DFT results

According to r²SCAN, A15 Ta3Au ((111) biaxial strain, ε = -1%) has a N(E) within ~0.2 eV of E_F of 1.358 states/eV per atom, an E_strained − E_unstrained of 2.159 meV per atom and an average in-plane stress (tensile positive) of -2.097 GPa. At the MEAM (force field) level, MnNi5 (P-62m) shows an average volume per atom of 11.2 Å³/atom. According to r²SCAN, rutile (TiO2) has an effective mass of electrons of 0.88 mₑ. When TiO2 (anatase, I41/amd) is measured, the electron mass is 1 m_e (single crystal). At the LDA level, CBr2Te4 (Pna21, No. 33) (remark: doubtful: it includes the strain energy of another functional's geometry) shows a formation energy from the elements of 0.13 eV atom⁻¹.